DFT results

Task: estimate the ωB97M-V//ωB97X-D3(BJ) result for the gas-phase dissociation Nb(NH2)3⁻ → Nb(NH2)2 + NH2⁻ (remark: not checked against measurements; a ground state's spin is unsure).
Answer: dissociation energy at 0 K 3.38 eV

Task: estimate the scalar-relativistic r²SCAN result for a free pair of neutral palladium and iridium atoms (lowest electronic state found).
Answer: energy of the next electron configuration found above the lowest (2.2 Å apart) 0.01 eV

Task: estimate the PBEsol + transition-state theory with r²SCAN vibrations result for V_Ni–V_Si complex in Ni1 Si1 (space group Pnma) (remark: the same calculation in r2SCAN missed its lab check on diffusion in compounds).
Answer: log10 of the defect's own diffusion coefficient in cm²/s at 300 °C (along a) -10.9

Task: estimate the r2SCAN result for Mo (space group Im-3m).
Answer: bulk modulus 273 GPa
Experiment gives it a bulk modulus of 261.2 GPa (bcc, polycrystal, 293 K).

Task: estimate the r²SCAN+rVV10 result for Hf(OiPr)4 adsorbed on amorphous HfO2 with 6.7 OH per nm² (coverage 0.42 per nm², intact) (remark: one small patch, and a learned potential made the glass).
Answer: net Bader charge on the adsorbate 0.04 e and vacuum level shift on adsorption -0.24 eV

Q: What does PBEsol ΔSCF on r²SCAN+rVV10 geometries give for a surface Cu atom (bonded to 9 Cu, and to Ge of the adsorbate; level with the adsorbate-free surface's top heavy atom; one of 3 alike) beside reacted GeH2 (split into Ge (on Cu) and 2 × H (on Cu)) on bare Cu(111) (coverage 1.14 per nm²) (remark: its lab check passed, but had no case like this; other products may be lower)?
A: The core-level Cu 2p3/2 binding energy (from the Fermi level, calibrated to one measured line) is 932.90 eV and the core-level Cu 2p3/2 binding-energy shift (relative to the substrate's own line) is 0.08 eV.

Q: What does HSE06-D3(BJ)//r²SCAN+rVV10 give for the etch step *ZrF4 + *O + HF(g) + HF(g) → *ZrF4-F + *O-H + HF(g) (HF splitting its H-F bond over ZrF4 and O, with a second HF as the proton's relay) on fluorinated monoclinic ZrO2(-111), with 18.0 F per nm² (at a site with one Zr that starts bonded to O at 1.97, O at 1.99, O at 2.24, F at 2.02, F at 2.07, F at 2.16 and F at 2.36 Å, 1.33 nm² cell) (remark: not checked against measurements; the surface is metastable, as it has a lower form)?
A: The activation barrier (from the adsorbed state) is 1.30 eV, the transition-state energy (relative to the separated reactants) is 0.16 eV, the reverse barrier (from the adsorbed products) is 0.06 eV and the overall barrier (largest rise from any state to a later one, desorption included) is 1.66 eV.

Q: What does scalar-relativistic r²SCAN give for a free pair of neutral fluorine and chlorine atoms (lowest electronic state found)?
A: The highest occupied orbital energy (0.1 Å apart) is -2.94 eV, the highest occupied orbital energy (0.125 Å apart) is -2.03 eV, the highest occupied orbital energy (0.15 Å apart) is -1.64 eV, the highest occupied orbital energy (0.2 Å apart) is -1.71 eV, the highest occupied orbital energy (0.25 Å apart) is -2.13 eV and the highest occupied orbital energy (0.3 Å apart) is -2.48 eV.